First-principles data

* YSc2N3 [#47], substitutional carbon on the nitrogen site (site 2 of 4), 1 in 12: PBEsol (remark: doubtful: the moment doesn't fit the electron count, so bands are partly filled on this k-mesh) net magnetic moment of the simulation cell (spin only) 0.718 μB, maximum local spin moment 0.297 μB
* ScAl2GaO6 [Cm]: MACE-MPA-0 (machine-learned potential) max. Γ phonon freq. (computed cell) 767.1 cm⁻¹
* AlGaTeSe, 2D form: PBE0@PBE calculated bandgap 2.77 eV
* CaN2 [I4/mmm], Sr substituting for Ca, 1 in 8: PBE density of states within about 0.4 eV of the Fermi energy 0.457 states/eV per atom